LDA run on FeMn (Pmma) (remark: doubtful: it includes the strain energy of another functional's geometry) finished: ΔE_f = -0.15 eV/atom